compound, symmetry, system, functional, remark, calculated bandgap [eV]
Ca2RhAl3, "P6_3/mmc, #194", "(10-10) facet, t_film = 4.8 Å", DFT-HSE06, -, 0.00
MnCu2Ga3, "P4/mmm, #123", -, DFT-r2SCAN, -, 0.00
Ba2Y2Bi2S, I4/mmm, "(100) surface, 5.2 Å film", DFT-HSE06, -, 0.00
SrCaSn, -, "(110) film, thickness: approx. 11 Å", N12-SX, -, 0.79
LiRuO3, R-3c, "(11-20) surface, 10.1 Å film", DFT-r2SCAN, -, 0.00
YB2C, "Pbam, #55", "(100) facet, t_film = 13.4 Å", DFT-HSE06, -, 0.00
PbSn2S2Se, "Cmc2_1, #36", "(110) facet, t_film = 11.3 Å", DFT-HSE06, doubtful: the cell's symmetry or starting geometry may have kept it from a lower structure, 1.89
Mg3YCu3, -, "(0001) film, ~9 Å thick, indexed on the ordered crystal's axes, outermost Mg replaced by Li", HSE12s, -, 0.00
Ti4NbCN4, "I4/mmm, #139", "(110) facet, t_film = 8.5 Å", DFT-r2SCAN, -, 0.00
SrAgBi, "F-43m, #216", "(110) facet, t_film = 10.0 Å", HISS+SOC, -, 0.62
BaSr2Sc2O6, I4/mmm, -, HSEsol, -, 3.28
Ga3B2P3Sb2, "R3m, #160", "(11-20) facet, t_film = 7.5 Å", DFT-HSE06, -, 1.23